| Compound | Space group | Case | Method | Remark | Result |
|---|---|---|---|---|---|
| Al/W co-substituted Pca2₁ Hf₀.₅Zr₀.₅O₂ (Al on 6.25% of cation sites, W on 3.12% of cation sites) | - | fully relaxed (zero stress), one Zr₁₅Hf₁₄Al₂WO₆₄ SQS realization, single ferroelectric domain, Voigt axes 1 ∥ long lattice vector and 3 ∥ P counted from fluorite | DFT-PBEsol | not checked against measurements | stiffness coefficient C44 80 GPa; stiffness coefficient C55 73 GPa; stiffness coefficient C66 111 GPa |
| aqueous equilibrium [Sc(H2O)7]³⁺ + Cl⁻ ⇌ [ScCl(H2O)7]²⁺ | - | - | PBE0-D3(BJ)/SMD//B3LYP-D4 with no outer waters | the same calculation in ωB97M-V/SMD missed its lab check; the method's mean absolute error on like measurements is 8.8 log units | binding constant expressed as log10 K at 25 °C 6.3 |
| an extra La atom in amorphous Ga2O3 | - | mean over cells' lowest sites | PBEsol on r2SCAN geometries | not checked against measurements; a learned potential made the glass; a charge between them is left out, as it didn't stay on the guest | trap level Et − Ev (3+/+) 1.78 eV |
| reduced-density amorphous InGaZnO₄ (ρ = 4.75 g cm⁻³) | - | O atom (neighbours Ga at 1.86 Å (which has 4 O), Zn at 1.91 Å (3 O), Ga at 2.05 Å (5 O); 2.7 Å from the defect) at interstitial H (charge 0; as H on metal; nearest metals Zn at 1.6 Å, Ga at 3.5 Å, Ga at 4.1 Å, Ga at 4.2 Å and In at 4.4 Å) | HSE06 on r2SCAN geometries | a learned potential made the glass; this form is never the stable one in HSE06 | atomic s spin population ρs in the PAW sphere 0.006 electrons; l = 1 projected spin population in the atom's PAW augmentation sphere 0.139 electrons |
| F on O's site in amorphous In-Ga-Zn oxide (In:Ga:Zn = 3:2:1) | - | mean over 3 sites with 2 In + 2 Ga around the replaced O | DFT-HSE06 | a learned potential made the glass; not checked against measurements; some of its traps are shallow in r2SCAN, and may ionise in a larger cell | trap depth Ec − Et (+/-) -0.74 eV |
| bond scission in SiClN(C(CH₃)(NCH(CH₃)₂))(CH(CH₃)₂)* giving iPr-amd* + SiCl* on NiSi(111) with mixed Ni/Si termination | - | iPr-amd: N,N'-diisopropylacetamidinate | rev-vdW-DF2 | - | N-Si separation at the saddle point for the dissociating bond 2.59 Å; abs(ν_imag) at the TS, rigid slab 59 cm^-1; net Bader charge of the adsorbate at the transition state -0.66 e; zero-point energy contribution to the forward activation barrier -0.03 eV |
| amorphous indium gallium zinc oxide with an atomic ratio of In:Ga:Zn = 10:1:1 | - | O atom (bonded to 4 In at 2.16 to 2.23 Å) (the lower in coupling of 2 such), quenched sample no. 2, free of defects | HSE06 on r2SCAN geometries | such values missed their lab check; a learned potential made the glass; the sign means little, as η is near 1 | ¹⁷O quadrupole coupling C_Q (eQV_zz/h) 1.07 MHz |
| gas-phase reaction Cr(CO)5(NH3) → Cr(CO)5 + NH3 | - | - | a collision-limit estimate on r2SCAN-D4//PBE0-D3(BJ) | not checked against measurements | log10 k∞ (s⁻¹), upper bound, 200 °C 4.0; log10 k∞ (s⁻¹), upper bound, 300 °C 6.4; log10 k∞ (s⁻¹), upper bound, 400 °C 8.1 |
| amorphous oxide of In and Zn in the atomic ratio 1:3 | - | O atom (bonded to 1 In and 3 Zn; to 2 In and 2 Zn without the defect; 3.09 Å from the defect) at interstitial H (charge -1; as a hydroxyl; nearest metals Zn at 2.3 Å, Zn at 2.3 Å, Zn at 2.4 Å, Zn at 2.5 Å and Zn at 2.7 Å) | DFT-r2SCAN | not checked against measurements; a learned potential made the glass; it may ionize in a larger cell; metals trap two of the electrons, and in HSE06 such forms are almost never as stable as charge +1; includes a lasting rearrangement of the glass; without the cell's charged background, about 0.2 eV higher per unit of positive charge; with the core hole its sign may differ | initial-state O 1s core-level shift (CLS) from the mean O binding energy in the defect-free film -0.59 eV; ΔEB(O 1s, initial state) with respect to the same site in the defect-free cell -0.49 eV |
| loss of O⁻ from SO₂Cl on gas-phase electron attachment to leave neutral SOCl | - | - | PBE0-D3(BJ)//ωB97X-D3(BJ) | not checked against measurements | minimum energy thermochemically required for the reaction at 0 K 2.26 eV |
| WOI₂ + O channel of gas-phase WO₂I₂ dissociation | - | - | PBE0-D3(BJ)//ωB97X-D3(BJ) | not checked against measurements | BDE at 0 K 6.82 eV |
| surface-bound TaBr₃ on aluminum-terminated Al₃Ta(110) | - | - | r2SCAN+rVV10//rev-vdW-DF2 | the same calculation in rev-vdW-DF2 missed its lab check on binding energies | ΔG of adsorption at 200 °C and a pressure of 10 Pa, harmonic adsorbate model -2.59 eV; ΔG of adsorption at 300 °C and a pressure of 10 Pa, harmonic adsorbate model -2.30 eV; ΔG of adsorption at 400 °C and a pressure of 10 Pa, harmonic adsorbate model -2.00 eV |
| cleavage of the In–P bond by aqueous OH⁻ in the In(OH)₂(H₂O)-PH₂ cluster model of InP | - | extra explicit H2O: 3, etchant: 1 mol/L, reaction type: hydrolysis | DLPNO-CCSD(T)/CBS//B3LYP-D4 plus ωB97M-V/SMD solvation | this method missed its lab check; the metal has fewer neighbors than in many solids, so may react far more easily than its film; the metal may hold too few waters; ωB97M-V's barriers on metals are below measured ones | ΔG‡ at 25 °C (maximum rise in G from the reactants or any prior minimum) 116.8 kJ/mol; log10 k (Eyring, per bond, k in s⁻¹, 25 °C, 1 M etchant) -7.7 |
| otherwise H-capped (2×2) InN(0001) bearing adatoms of nitrogen | - | reaction NH2* + H* → NH3(g) (recombinative desorption) at an adatom and the nearest rest atom (N-H and In-NH2), 1.30 nm² slab cell | transition-state theory on HSE06-D3(BJ)//r2SCAN+rVV10 | r2SCAN+rVV10 missed its lab check on barriers; the products lie above the transition state | log k (base 10, s⁻¹), 400 °C -1.0; log k (base 10, s⁻¹), 550 °C 1.6; log k (base 10, s⁻¹), 700 °C 3.3 |
| aqueous [SiO₂F(OH)]²⁻ ion | - | T-4 geometry, singlet spin state | ωB97M-V/SMD//B3LYP-D4 with no outer waters | - | IAO-derived charge on the silicon atom 1.81 e; IAO charge q(F) of the ligand atom -0.65 e; mean q_IAO per oxo ligand -1.29 e; intrinsic atomic orbital (IAO) charge of the hydroxo ligand -0.57 e; most positive IAO partial charge among the hydrogen atoms 0.396 e |
| FeB-type HfSi | Pnma | - | RPBE + Boltzmann transport | the same calculation in r2SCAN missed its lab check | electrical resistivity due to phonon scattering at 673 K, current along a 52.2 micro-ohm cm; phonon-limited electrical resistivity along b at 673 K 48.7 micro-ohm cm; phonon-limited electrical resistivity along c at 673 K 51.1 micro-ohm cm; phonon-limited electrical resistivity at 673 K, averaged over directions 50.6 micro-ohm cm |
| gas-phase dissociative electron attachment e⁻ + Se(SiMe3)F → Se(SiMe3)⁻ + F | - | - | B2GP-PLYP-D3(BJ)//ωB97X-D3(BJ) | not checked against measurements | minimum energy thermochemically required for the reaction at 0 K 0.85 eV |
| isolated neutral Si–Sr diatomic system | - | lowest electronic state found, relative to the separated-atom limit | scalar-relativistic Hartree-Fock | not checked against measurements | potential energy of interaction with the atoms 1.1 Å apart 81.71 eV; potential energy of interaction with the atoms 1.2 Å apart 55.60 eV; potential energy of interaction with the atoms 1.3 Å apart 37.97 eV; potential energy of interaction with the atoms 1.4 Å apart 26.24 eV; potential energy of interaction with the atoms 1.5 Å apart 18.46 eV; potential energy of interaction with the atoms 1.6 Å apart 13.27 eV |
| the aqueous equilibrium [Zr(OH)4(H2O)2] + C3H7NO2 ⇌ [Zr(C3H6NO2)(OH)3(H2O)] + 2 H2O | - | ligand, in any protonation state: L-alaninate | r2SCAN-D4/SMD//B3LYP-D4 with 12 explicit outer waters | not checked against measurements, and ωB97M-V/SMD's mean absolute error on binding constants is 1.8 log units | common logarithm of the reaction equilibrium constant at 25 °C 0.6 |
| oxidative addition (OA) reaction between gaseous Ru(dmbd)(CO)₂ and NH₃ that produces gaseous RuH(dmbd)(NH₂)(CO)₂ | - | dmbd: 2,3-dimethylbutadiene | transition-state theory with Eckart tunneling on r2SCAN-D4//ωB97X-D3(BJ) | the same calculation in ωB97M-V missed its lab check on rates; may be far slower at low pressure | log10 k_HPL at 100 °C (k in cm³/molecule/s) -23.1; log10 k_HPL at 200 °C (k in cm³/molecule/s) -21.2; log10 k_HPL at 300 °C (k in cm³/molecule/s) -19.9; log10 k_HPL at 400 °C (k in cm³/molecule/s) -18.9 |
| monoclinic HfO₂ | - | C at an interstitial site (Cᵢ), spin magnetic moments of 1 and 0 μB in charge states +3 and +2, respectively, metastable in charge state +3 | DFT-HSE06 | one charge is never the lowest (negative U); such values missed their lab check | emission FWHM at 0 K for electron capture in charge state +3 0.64 eV |
| SiO₂/Si(001) (model 3) | - | O atom (bonded to 2 Si at 1.60 to 1.64 Å with an angle of 149°; 3.0 Å from the defect's centre; 4.2 Å into the amorphous SiO2 from the interface) at interstitial H (charge -1; 4.5 Å into the amorphous SiO2 from the interface) in a stack | HSE06 ΔSCF | atoms' shifts narrowly missed their lab check; one small model of the interface | O 1s XPS peak shift toward higher binding energy from the average position inside the amorphous SiO₂ before the defect is introduced -1.14 eV |
| ZrCl(OH)₂ + OH dissociation channel of the isolated ZrCl(OH)₃ molecule | - | - | B2GP-PLYP-D3(BJ)//ωB97X-D3(BJ) | not checked against measurements | BDE at 0 K 5.41 eV |
| a-SiO₂ slab with 4.1 surface OH per nm² | - | reaction O-H* + Ge2H6 → O-GeH2(GeH3)* + H2, lateral cell area: 1.45 nm² | ωB97M-V//r2SCAN+rVV10 with a CCSD(T) cluster correction | not checked against measurements; one patch of a glass that a learned potential made; the slab has a lower form | reaction energy before product desorption, relative to the separated reactants -0.43 eV; overall reaction energy, separated reactants to separated products -0.41 eV; E_des of the gaseous product 0.02 eV |
| the reaction Hf(NH2)Cl3* → Hf(NH2)Cl2* + Cl* on Hf/N-terminated HfN(100) | - | - | harmonic transition-state theory on rev-vdW-DF2 | this method missed its lab check on barriers; the program warned about an electronic state | log10 of the forward rate constant in s⁻¹ at 200 °C 0.7; log10 of the forward rate constant in s⁻¹ at 300 °C 2.9; log10 of the forward rate constant in s⁻¹ at 400 °C 4.4; log10(k_rev/s⁻¹) at 300 °C, per site at unit coverages 9.3 |
| Pca2₁ ZrO₂ with 3.12% Ca on cation sites, compensated by vacancies on 1.56% of O sites | - | (111) thin film, in-plane biaxial strain -3%, one Zr₃₁CaO₆₃ quasirandom supercell, homogeneous ferroelectric switching along the Pbcm path in which O²⁻ penetrates the cation planes | r2SCAN+rVV10 | not checked against measurements | ferroelectric switching energy barrier 107.6 meV per formula unit; end-point energy difference of the switching path (final minus initial) at fixed dopant arrangement 0.8 meV per formula unit; half the switched polarization along c 63.8 μC/cm2; Ps along the film normal 38.5 μC/cm2 |
| amorphous indium gallium zinc oxide with an atomic ratio of In:Ga:Zn = 4:1:1 | - | H atom (of a hydroxyl; nearest O at 0.969 and 2.06 Å; its O has Ga at 1.91 Å (which has 4 O), In at 2.24 Å (6 O)) at interstitial H (charge -1; as a hydroxyl; nearest metals Ga at 2.4 Å, In at 2.6 Å, In at 2.7 Å, In at 2.8 Å and In at 3.2 Å) | LAK on r2SCAN geometries | such values missed their lab check, which had only other elements; a learned potential made the glass; metals trap two of the electrons, and in HSE06 such forms are almost never as stable as charge +1; includes a lasting rearrangement of the glass | C_Q (e²qQ/h) of ²H 0.285 MHz; EFG asymmetry parameter η 0.05 |
| GaN | - | B–B defect pair (BGa–BGa), charge +1, spin 1/2, about C1 symmetry, nucleus: Ga with 4 N at 1.91 to 2.01 Å, 2.01 Å from the atom with the most spin | r2SCAN on HSE06 geometries | - | CQ(⁶⁹Ga) 17.4 MHz; Voronoi spin population of the atom -0.006 electrons |
| reaction CH₃CH(CH)NC(CH₃)NCH(CH₃)CH₃* + O* → CH₃CH(CH)NC(CH₃)NCH(CH₂)CH₃* + OH* on the Co(0001) surface | - | - | harmonic transition-state theory on RPBE//rev-vdW-DF2 | - | log10 k_fwd (s⁻¹ per site, unit coverages) at 200 °C -2.1; log10 k_fwd (s⁻¹ per site, unit coverages) at 300 °C 0.4; log10 k_fwd (s⁻¹ per site, unit coverages) at 400 °C 2.3; log10(k_rev/s⁻¹) at 300 °C, per site at unit coverages 5.8 |
| isolated neutral I–Ta diatomic system | - | lowest electronic state found, relative to the separated-atom limit | scalar-relativistic PBE0 | not checked against measurements; lacks spin-orbit coupling, which matters here | potential energy of interaction with the atoms 1.8 Å apart 9.480 eV; potential energy of interaction with the atoms 2 Å apart 1.984 eV; potential energy of interaction with the atoms 2.2 Å apart -1.472 eV; potential energy of interaction with the atoms 2.4 Å apart -2.912 eV |
| gas-phase ion-pair formation e⁻ + Ir(allyl)(CO)3 → Ir(CO)3⁻ + allyl⁺ + e⁻ | - | - | B2GP-PLYP-D3(BJ)//ωB97X-D3(BJ) | not checked against measurements | minimum energy thermochemically required for the reaction at 0 K 8.25 eV |
| Si₀.₅Ge₀.₅(100)-2×1 capped with one F per dimer atom | - | etch step (*Si)GeF3 + *Si-F → *Si + *Si + GeF4(g) (GeF4 leaving, with a neighbour's F; once the site has reacted with 2 F2), four-coordinate germanium site, initial bond distances 1.70, 1.74 and 1.75 Å to fluorine and 2.38 Å to silicon, 1.22 nm² cell | HSE06-D3(BJ)//r2SCAN+rVV10 | r2SCAN+rVV10 missed its lab check on barriers; a higher saddle may lie on the way; a lower path may exist; one random arrangement of the alloy; other bonds change too; the saddle covers only a later part of the step | activation energy 2.48 eV; overall energy barrier, desorption included (largest energy rise from any state to any later state) 2.48 eV |